r2SCAN+rVV10 predicts that the (11-28) surface of Ba4Ag2As2SeS (P-3m1) has a surface energy of 0.74 J m⁻². r2SCAN+rVV10 predicts that rhombohedral Na₂LuBiTe₄(0001) (No. 166) has a surface energy of 0.47 J m⁻². r²SCAN predicts that cubic ScPtAs(331) (No. 216) has a surface energy of 1.54 J m⁻². r2SCAN+rVV10 predicts that orthorhombic Cs₃CaSn₂Br₉(001) (No. 62) has a surface energy of 0.24 J m⁻². r2SCAN+rVV10 gives orthorhombic Ac₂O₃(100) (No. 62) a surface energy of 0.91 J m⁻². r²SCAN gives orthorhombic Ni₅Be₆(114) (No. 71) (spin-paired calculation) a surface energy of 2.50 J m⁻². r²SCAN predicts that hexagonal CoNi₅Ge₃(0001) (No. 193) has a surface energy of 1.51 J m⁻². r²SCAN gives rhombohedral GeSi₂N₄(112̄0) (No. 148) a surface energy of 2.47 J m⁻². r²SCAN predicts that the (110) surface of Mo2N (Cmcm) has a surface energy of 2.93 J m⁻². r²SCAN predicts that rhombohedral Nb₃PbC₂S₂(0001) (No. 166) has a surface energy of 0.34 J m⁻². r²SCAN predicts that orthorhombic Y₂BiO₂(001) (No. 38) has a surface energy of 1.14 J m⁻². r²SCAN predicts that rhombohedral La₂Ir₅Ga₂(101̄4) (No. 166) has a surface energy of 1.71 J m⁻².